DFT results

- reaction Ru(Me-amd)2(CO)2(g) + 4 Zn(C2H5)2(g) → Ru(s) + 4 Zn(g) + 10 C2H4(g) + 4 HCN(g) + 2 CO(g) + 7 H2(g), Me-amd: N,N'-dimethylacetamidinate: RPBE//rev-vdW-DF2 (remark: this method missed its lab check, putting depositions too far uphill) E_elec(products) − E_elec(reactants) 15.08 eV, free energy of reaction, ΔGr, at 200 °C and a partial pressure of 1 bar for each gas -1.28 eV, free energy of reaction, ΔGr, at 300 °C and a partial pressure of 1 bar for each gas -4.19 eV, free energy of reaction, ΔGr, at 400 °C and a partial pressure of 1 bar for each gas -7.10 eV
- rutile SnO2 (P42/mnm), interstitial F: DD-RSH-CAM (remark: a lower state may be missing; a further charge may be stable; this method missed its lab check) lowest stable charge state q -1 e
- isolated H⁰–Ge⁰ atom pair, lowest state found, E(AB) − E(A) − E(B): scalar-relativistic CCSD(T) (remark: not checked against measurements) interaction energy at a separation of 0.25 Å 421.0 eV, interaction energy at a separation of 0.3 Å 272.5 eV, interaction energy at a separation of 0.35 Å 185.1 eV, interaction energy at a separation of 0.4 Å 131.1 eV, interaction energy at a separation of 0.45 Å 96.19 eV, interaction energy at a separation of 0.5 Å 72.49 eV
- β-N4Si3, vanadium substitutional on silicon, energetically preferred configuration in each charge state: r2SCAN (remark: the supercell may bias an open shell's anisotropy; not checked against measurements) lowest principal value of the force dipole tensor at defect charge q = 0 (positive when it dilates the crystal) 6.7 eV, second-largest principal component of the elastic dipole tensor for charge state 0 (positive if the defect expands the lattice) 9.3 eV, maximum eigenvalue of the elastic dipole tensor Pij for q = 0 (positive = expansive) 12.3 eV
- 4H-SiC(000-1), otherwise H-terminated, reaction N2(g) → N2* (addition to dangling bonds; one N atom bonds to each site) at two neighbouring top atoms (bare C and bare C), surface cell area 0.98 nm²: ωB97M-V//r2SCAN+rVV10 (remark: not checked against measurements) pre-reaction adsorption energy, negative when bound -0.13 eV, reaction energy ΔE, separated reactants → product 0.09 eV
- AlH3Cl* dissociation to AlH3* + Cl* on the RhAl(110) surface exposing both Al and Rh: harmonic transition-state theory on rev-vdW-DF2 (remark: this method missed its lab check on barriers) log10 of the forward rate coefficient in s⁻¹ at 200 °C 7.6, log10 of the forward rate coefficient in s⁻¹ at 300 °C 8.6, log10 of the forward rate coefficient in s⁻¹ at 400 °C 9.2, log10(k_rev/s⁻¹) at 300 °C, per site at unit coverages 9.8
- surface reaction RhCl(CO)2(ads) + Al(ads) → Rh(CO)2(ads) + AlCl(ads) on Rh(211): RPBE//rev-vdW-DF2 (remark: this method puts whole depositions too far uphill) ΔE_rxn (species adsorbed separately) -0.86 eV
- Ti(NH3)Cl2* dissociation to Ti(NH2)Cl2* + H* on the TiN(100) surface exposing both N and Ti: harmonic transition-state theory on rev-vdW-DF2 (remark: this method missed its lab check on barriers) log10 of the forward rate coefficient in s⁻¹ at 200 °C 6.5, log10 of the forward rate coefficient in s⁻¹ at 300 °C 7.4, log10 of the forward rate coefficient in s⁻¹ at 400 °C 8.1, log10(k_rev/s⁻¹) at 300 °C, per site at unit coverages 3.6
- one Pd adatom on free-standing monolayer 1T-PtSe2 with one Pt vacancy, adsorption site on approach from below: r2SCAN+rVV10 Bader charge on the Pd atom 0.10 e, site-projected moment of Pd (Hirshfeld scheme) 0.00 μB, net spin magnetization 0 μB, shortest palladium–selenium distance 2.42 angstrom, shortest palladium–platinum distance 2.57 angstrom
- C_O defect in a free-standing BiOCl monolayer: r2SCAN+rVV10 (remark: one charge is never the lowest in HSE06 (negative U); such values missed their lab check) (0/-) defect level above the top of the valence band 1.31 eV, (0/-) defect level below the bottom of the conduction band 1.89 eV, (0/-1) transition level referenced to vacuum -6.41 eV, (-/2-) defect level above the top of the valence band 1.49 eV, (-/2-) defect level below the bottom of the conduction band 1.70 eV, (-1/-2) transition level referenced to vacuum -6.22 eV
- CoCp(CO)2 adsorbed on Si-terminated CoSi2(111) precovered with 1.3 Co(Cp) per nm², 1.49 nm² cell: r2SCAN+rVV10//rev-vdW-DF2 (remark: the same calculation in rev-vdW-DF2 missed its lab check on clean surfaces; an adsorbed state may be short-lived) binding energy to the surface (negative if bound) -1.45 eV, change in E_ads with respect to the pristine surface (positive = less strongly bound) 0.17 eV
- amorphous Al2O3 with 7.2 OH per nm², butyltrihydroxysilane adsorbed, 1.11 nm² cell: transition-state theory on optB88-vdW//r2SCAN+rVV10 (remark: not checked against measurements; one patch of a glass that a learned potential made; the slab has a lower form) Arrhenius E_des for intact molecular desorption at 250 °C 2.01 eV, log10 of the molecular desorption rate constant in s⁻¹ at 150 °C -2.8, log10 of the molecular desorption rate constant in s⁻¹ at 250 °C 1.8, log10 of the molecular desorption rate constant in s⁻¹ at 350 °C 4.9, log10 of the molecular desorption rate constant in s⁻¹ at 450 °C 7.1
- OH-terminated amorphous TiO2 (4.1 OH nm⁻²), reaction O-H* + Ti(NMe2)4 → O-Ti(NMe2)3* + HNMe2 (Ti(NMe2)4 = tetrakis(dimethylamido)titanium), 1.46 nm² surface unit cell: optB88-vdW//r2SCAN+rVV10 (remark: not checked against measurements; one patch of a glass that a learned potential made) reaction energy with the products still adsorbed, referenced to the separated reactants -2.54 eV, reaction energy to the fully separated products, referenced to the separated reactants -1.90 eV, E_des of the gaseous product 0.64 eV
- fragmentation pathway [TaF2Cl3]⁺ → TaFCl3 + [F]⁺ (gas phase): ωB97M-V//ωB97X-D3(BJ) (remark: not checked against measurements) energy change on dissociation at 0 K 12.22 eV
- amorphous Al2O3 between W(110) electrodes, Al atom (bonded to 3 O at 1.82 to 1.95 Å and 4 W at 2.71 to 3.21 Å; 2.2 Å into the amorphous Al2O3 from the electrode's outer plane) in a stack: LAK ΔSCF on r2SCAN geometries (remark: atoms' shifts narrowly missed their lab check; one small model of the interface; the stack has a lower, rebuilt form; the oxide's binding energies are probably too high) EB(Al 2p) relative to EF, calibrated to one measured peak 73.60 eV
- amorphous mixed oxide of indium, gallium and zinc in the atomic proportions 10:1:1, mean spectrum of 8 random O atoms, defect-free quenched configuration #4, spectral broadening 1 eV, measured ZnO peak used as the energy calibration standard: r2SCAN with a full core hole (remark: such values missed their lab check; a learned potential made the glass) O K-edge absorption threshold (taken at a cross-section of 0.25 Mb) 531.23 eV, O K-edge XAS intensity-weighted average energy (IWAE, 528–548 eV) 538.36 eV, O K-edge XAS peak position (1st of 3 peaks) 532.9 eV, O K-edge photoabsorption peak location (no. 2 of 3) 535.4 eV, oxygen K-edge NEXAFS peak position (3rd peak out of 3) 538.0 eV
- zinc-blende GaP (F-43m), point defect P(Ga), charge 0, atom: P with 3 P at 2.22 Å, part of the defect: HSE06 ΔSCF on r2SCAN geometries (remark: such values missed their lab check, which had only other elements) P 2p core-level shift relative to the perfect crystal 1.35 eV
- amorphous mixed oxide of indium, gallium and zinc in the atomic proportions 1:3:6, Ga atom (with a share of the trapped electrons; neighbours O at 1.88, 1.88 and 1.91 Å; nearest metal Ga at 2.53 Å; 1.62 Å from the defect) at an O vacancy (charge 0; the missing O was bonded to 1 In, 2 Ga and 1 Zn; nearest metals Ga at 1.6 Å, Ga at 1.7 Å, Zn at 1.8 Å, In at 2.8 Å and Ga at 3.2 Å): r2SCAN (remark: a learned potential made the glass) increase in s-electron count within the atomic sphere relative to the same atom without the defect 0.08
- O-site F dopant in a-Ga2O3, on a threefold-coordinated O site with Ga neighbors at 1.79, 1.86 and 1.98 Å in the pristine host: HSE06 (relaxed in HSE06) (remark: a learned potential made the glass; not checked against measurements; one site in one model) ΔE for filling V_O with ½F2 (q = 0 → +1, EF = E_CBM, negative if favorable) -3.13 eV, ΔE for filling V_O with ½F2 (q = +2 → +1, EF = E_CBM, negative if favorable) -5.93 eV
- dissociation step Mo(HCl)NCl4(ad) → MoNCl4(ad) + HCl(ad) on β-Mo2N(001) with mixed Mo/N termination: rev-vdW-DF2 (remark: this method puts whole depositions too far uphill) ΔE_rxn (species adsorbed separately) -0.27 eV
- gas-phase EI fragmentation CHClBr + e⁻ → [CHCl]⁺ + Br + 2e⁻: CCSD(T)//ωB97X-D3(BJ) (remark: not checked against measurements) thermodynamic threshold (T = 0 K) 12.04 eV
- amorphous HfO2 with 6.7 OH per nm², after adsorbing 0.8 HCl per nm², reaction HCl(g) → HCl(surface, split or whole), 1.20 nm² cell: rev-vdW-DF2//r2SCAN+rVV10 (remark: not checked against measurements; a rebuilt layer, which a real surface needn't reach; one patch of a glass that a learned potential made) average reaction energy from zero to this coverage -1.58 eV
- Cl-covered Si(111), reaction AsH3(g) + Cl* → AsH2* + HCl(g) (exchange with a surface group; the two bonds swap partners) at a surface Si atom, 1.15 nm² cell: HSE06-D3(BJ)//r2SCAN+rVV10 (remark: not checked against measurements) reaction barrier with respect to the adsorbed initial state 2.32 eV, TS energy relative to isolated reactants 2.13 eV, reverse energy barrier from the product state before desorption 2.14 eV, overall barrier Eb (biggest climb from any state to a downstream state, up to and including desorption) 2.32 eV
- gaseous In(CH2SiMe3)Cl2, name: dichloro(trimethylsilylmethyl)indium: PBE0-D3(BJ)//ωB97X-D3(BJ) (remark: not checked against measurements) vertical IP 9.60 eV, adiabatic ionization potential 8.99 eV, vertical first electron affinity 0.30 eV, adiabatic electron affinity EA_ad 1.72 eV, anion vertical electron detachment energy (VEDE) 2.63 eV
- third transition state in the aqueous cleavage of the Si-H bond of SiH(GeH3)F-H (a cluster model of SiGe) by OH⁻, 3 further explicit waters, etchant at 1 mol/L, associative path; at this point: H transfer: B3LYP-D4/C-PCM distance between the central Si and the leaving H 3.386 angstrom, imaginary frequency magnitude 1055 cm⁻¹
- gaseous AlCl(OSiMe3)⁻, singlet, anion of: chloro(trimethylsiloxo)aluminium: ωB97X-D3(BJ) Al–Cl distance 2.337 angstrom, Al–O distance 1.768 angstrom, ∠Cl–Al–O 98 degrees
- H-transfer step from adsorbed AlH3Cl to the Mo(110) surface, AlH3Cl* → AlH2Cl* + H*: harmonic transition-state theory on optB88-vdW//rev-vdW-DF2 (remark: the same calculation in rev-vdW-DF2 missed its lab check on barriers; the program warned about an electronic state; the barrier may be too low, as DFT didn't follow the whole path) log10(k_rev/s⁻¹) at 300 °C, per site at unit coverages 4.4
- gas-phase bond fission of TaCl4Br yielding TaCl3Br + Cl: PBE0-D3(BJ)//ωB97X-D3(BJ) (remark: not checked against measurements) dissociation energy at 0 K 3.61 eV
- B/P co-doped amorphous silica (3 B and 2 P per 14 Si, Si28B6P4O75 supercell), one Kr atom, most stable site in a single supercell, center 3.06 Å from the nearest unperturbed host atom, shortest guest–host distance d(Kr–O) = 3.18 Å, static: r2SCAN+rVV10 (remark: the glass is a bond-switching model) Kr Bader charge 0.02 e, Δr_max of the host atoms 0.13 angstrom, glass deformation energy E_def 0.01 eV
- the aqueous cleavage of the Si-O bond of SiF3-OSiH3 (a cluster model of SiO2) by HF, 3 further explicit waters, etchant at 1 mol/L, associative path: LC-ωPBE-D3(BJ)/SMD//B3LYP-D4 (remark: this method missed its lab check; the change with temperature is unreliable) decadic logarithm of the Eyring–Polanyi rate per bond in s⁻¹ at 80 °C with etchant at 1 mol dm⁻³ 5.8
- amorphous mixed oxide of indium, gallium and zinc in the atomic proportions 3:1:2, O atom (neighbours In at 2.04 Å (which has 5 O), In at 2.07 Å (5 O), In at 2.08 Å (5 O)), defect-free quenched configuration #3, spectral broadening 1 eV, measured ZnO peak used as the energy calibration standard: r2SCAN with half a core hole (remark: such values missed their lab check; a learned potential made the glass) O K-edge absorption threshold (taken at a cross-section of 0.25 Mb) 531.41 eV, O K-edge XAS intensity-weighted average energy (IWAE, 528–548 eV) 538.62 eV, O K-edge XAS peak position (1st of 3 peaks) 533.5 eV, O K-edge photoabsorption peak location (no. 2 of 3) 536.5 eV, oxygen K-edge NEXAFS peak position (3rd peak out of 3) 546.5 eV
- TS for gas-phase activation of SiH4 by RhCl(CO)2 via oxidative addition to form RhH(SiH3)Cl(CO)2, singlet pathway, elementary step 2 of 2: ωB97X-D3(BJ) imaginary frequency magnitude 124 cm⁻¹, Hirshfeld group charge Q of the atoms originating from the first reactant 0.05 e